Calculated properties

When BaRh2Bi2 intermetallic in P21/m is calculated with r2SCAN+rVV10, the calculated Eg is 0.00 eV.